DFT results

Within PET-OMat-S (machine-learned potential), the (001) surface of AuBiTe (P213) (13.8 Å film) is found to have a γ_surf of 0.20 J m⁻².
Within PBE0-1/3, Al₂BNP₂ (Cm, monoclinic) is found to have a computed bandgap energy of 2.13 eV.
SrBaSbI (R3m, rhombohedral) was studied in LDA (remark: without LO-TO splitting), where its ω_max(Γ) equals 134 1/cm.
The (100) facet of Zn₆Ca₅Sr (Cmmm, orthorhombic) (7.8 Å film) was studied in HSE06, where its computed bandgap energy equals 0.00 eV.
Within BEEF-vdW, a substitutional Ag impurity at the Al site (site 1 of 2) in D022 Al₃Ta (1 in 27) is found to have a DOS within ~0.4 eV of E_F of 0.247 states/eV per atom.
Within PBEsol, the (100) facet of SnZnCs₂Te₄ (I4̄2m, tetragonal) (9.0 Å film) is found to have a CBM depth below vacuum of 3.81 eV.
Within r2SCAN, the (110) facet of Al₅AgCo₄ (P4/mmm, tetragonal) (6.0 Å film) is found to have a γ_surf of 2.14 J m⁻².
Within r²SCAN+D3(BJ), a neutral Se interstitial in Sb₄SSeTe₄ (R3m, rhombohedral) (40-atom cell) is found to have a computed gap between the highest occupied and lowest unoccupied levels of 0.000 eV.
Within r2SCAN, Zn₇Cu₂La₃ (C2/m, monoclinic) is found to have a DOS within ~0.4 eV of E_F of 0.588 states/eV per atom.
Within PBEsol, a substitutional Rb impurity at the Cs site in Cs₂SbOF₅ (I4mm, tetragonal) (1 in 8) is found to have a substitution energy of 0.15 eV.
BeAg2SiTe3Se (P1) was studied in PBEsol, where its V/N equals 25.8 Å³ per atom.
Within PBEsol, the (010) facet of PtY₂Si (Amm2, orthorhombic) (4.0 Å film) (remark: doubtful: the gap is so narrow that the bands may be crossed or inverted) is found to have a computed bandgap energy of 0.07 eV.